formula	symmetry	system	theory	remark	result
L21 Pd2MnIn(211) surface	-	-	r2SCAN meta-GGA	-	surface energy 1.37 J/m2
ZrB8	R-3m, No. 166	-	r2SCAN meta-GGA	-	volume 8.1 Å³/atom
Li4Mn4CN2S	P4/mmm, No. 123	-	r2SCAN meta-GGA	-	formation energy -0.58 eV/atom
LaCu5Si	P3, No. 143	no spin	r2SCAN meta-GGA	-	volume 16.2 Å³/atom
C2N2Se2	P212121	-	derived from diffusion Monte Carlo on cohesion (with LDA's fixed nodes) and from the RPA on formation and cohesion (on r²SCAN's orbitals)	-	shortfall of the RPA's cohesive energy 0.21 eV per atom
NiTi2NbN5	C2/m, No. 12	-	r2SCAN meta-GGA	-	density 6.06 g/cm³; cohesive energy 6.05 eV/atom; states at Fermi level 0.032 per eV per atom
wolframite-type ScTaO4	-	-	r2SCAN meta-GGA	-	computed band gap 4.66 eV
Ga2TiO4Se	P1, No. 1	-	r²SCAN+U+rVV10	-	computed least direct gap 0.74 eV
Al2Ti3O5	C2/m	-	r²SCAN+U	-	largest atomic moment 0.78 μB; magnetisation 0.00 T; size of the spin polarisation at Fermi level 0.00 %; lead of parallel spins over the best other order -19 meV per magnetic atom
Ti4Mn2N	Fd-3m	-	r2SCAN meta-GGA	-	bulk modulus 124 GPa
V3MoO6	R3, No. 146	-	DFT (HSE06)	-	band gap of the HSE06 run from which G0W0 starts 1.95 eV
BaO	P42/mmc, No. 131	-	DD-r²SCANH with spin-orbit coupling	-	excess of the least direct gap over the band gap by DD-r2SCANH 0.39 eV
Ag3B7O13Cl	F-43c, No. 219	-	HSE06 hybrid DFT	-	formation energy -1.85 eV/atom
CuAlSnGeAs4	I-4, No. 82	-	r2SCAN meta-GGA	-	computed least direct gap 0.16 eV
Sc8Ti10N21	Cm	-	r2SCAN meta-GGA	-	volume 11.0 Å³/atom
In5Si2	P-3m1, No. 164	-	r2SCAN meta-GGA	-	density 5.72 g/cm³; cohesive energy 2.98 eV/atom; states at Fermi level 0.25 per eV per atom
Au4PCl	P-1, No. 2	-	r²SCAN+rVV10	-	volume 21.1 Å³/atom
BiCrO4	I41md, No. 109	-	r²SCAN+U	-	largest atomic moment 2.39 μB; magnetisation 0.00 T; lead of parallel spins over the best other order -18 meV per magnetic atom
YMgRu3Zn	R3m	-	r2SCAN meta-GGA	-	density 7.90 g/cm³; energy above competing phases 69 meV/atom; cohesive energy 4.55 eV/atom; states at Fermi level 0.82 per eV per atom
CaAl2ThO6	Pmn21, No. 31	-	r2SCAN meta-GGA	-	formation energy -3.56 eV/atom
Sr4O3	P-3m1	-	r2SCAN meta-GGA	-	density 4.45 g/cm³; energy above competing phases 51 meV/atom; cohesive energy 4.74 eV/atom; states at Fermi level 0.15 per eV per atom
Sc5MgSi	Pbcm, No. 57	-	r2SCAN meta-GGA	-	volume 22.8 Å³/atom
Ra3SrSi2O8	P-3m1, No. 164	-	r2SCAN meta-GGA	the crystal is unstable	energy given off in reacting with ice 0.14 eV per molecule
MoMn3As3	C2/m	-	r²SCAN+rVV10	-	net magnetic moment 1.03 μB/atom
LuSc3O6	I212121, No. 24	-	r2SCAN meta-GGA	-	computed least direct gap 4.45 eV
Fe3IrCd	P2/m, No. 10	-	r2SCAN meta-GGA	-	density 11.21 g/cm³; energy above competing phases 188 meV/atom; cohesive energy 4.39 eV/atom; states at Fermi level 0.49 per eV per atom
La3Nb2Ge2	P4/nmm, No. 129	-	r2SCAN meta-GGA	the magnetic order is undecided	largest atomic moment 0.23 μB; magnetisation 0.08 T; size of the spin polarisation at Fermi level 34 %; lead of parallel spins over the best other order 1 meV per magnetic atom
Ge3Se4	P21/m, No. 11	-	r²SCAN+rVV10	-	net magnetic moment 0.00 μB/atom
La3CuS5	P63cm, No. 185	-	rev-vdW-DF2	-	density 5.23 g/cm³; energy above competing phases 25 meV/atom
Au3IrOF4	P-1, No. 2	-	r²SCAN+rVV10	-	density 11.52 g/cm³; energy above competing phases 31 meV/atom; cohesive energy 3.77 eV/atom; states at Fermi level 0.20 per eV per atom
Ba4CaGe	P4/nmm	-	r2SCAN meta-GGA	-	density 3.66 g/cm³; cohesive energy 2.70 eV/atom; states at Fermi level 0.44 per eV per atom
Ba2Ru2O7	Ima2, No. 46	-	r2SCAN meta-GGA	-	formation energy -1.86 eV/atom